the reaction Ir(CH2CHCH2)* + H* → Ir* + CH3CHCH2* on Ir(100) by harmonic transition-state theory on r²SCAN+rVV10//rev-vdW-DF2 (remark: the same calculation in rev-vdW-DF2 missed its lab check on barriers; the saddle is only one stage's, and another may be higher; DFT didn't follow the whole path; an earlier saddle may be higher) -> log10 k_fwd (s⁻¹ per site, unit coverages) at 200 °C 0.3, log10 k_fwd (s⁻¹ per site, unit coverages) at 300 °C 2.5, log10 k_fwd (s⁻¹ per site, unit coverages) at 400 °C 4.0, log10(k_rev/s⁻¹) at 300 °C, per site at unit coverages 9.0